Calculated properties

[PBEsol] Pb6S2Se3Te (C2/m): B_0 = 53 GPa
[HISS] Sn2Ge3Te5 (Cm), (010) surface, 6.4 Å film: computed band-gap energy = 0.6 eV
[HSE06] MnAl, (100) film, thickness: approx. 8 Å, indexing: ordered cell: computed band-gap energy = 0.0 eV
[mTASK] Sr2In (I4/mmm): DOS within ~0.4 eV of E_F = 0.552 states/eV per atom
[rev-vdW-DF2] Ta4MoSe10 (Cm), neutral Ta vacancy (site 1 of 4), 45-atom cell: DOS within ~0.4 eV of E_F = 0.540 states/eV per atom
[r2SCAN] Rb2CuAuI2Br4 (Fmmm): V/N = 35 Å³/atom
[r²SCAN+D3(BJ)] MgSc2Br6 (C2/m), neutral Sc interstitial, 27-atom cell, from the pure elements: defect formation energy = 1.5 eV
[HSE06] Na3NbSe4 (I-43m): electron effective mass = 0.94 m_0
[PBEsol] Ca8As5Se (I-4), Si substituting for As (site 1 of 2), 1 in 10: energy of substitution = 2.3 eV
[TM] Hf2Ni (I4/mcm), (101) surface, 10.0 Å film: DOS within ~0.2 eV of E_F = 1.061 states/eV per atom
[r2SCAN] fluorite-type PtSn2, cadmium atom occupying a platinum lattice site (Cd_Pt), 1 out of 8: unit cell dimension a = 6.546 Å, ⟨d_NN⟩ (dopant site, 8-fold coordination) = 2.932 Å, lattice volume change on a per-atom basis = 3.040 %
[r2SCAN] (100) ZnIn2GeN4 surface (I-42m), slab thickness = 4.8 Å: surface energy γ = 2.6 J m⁻²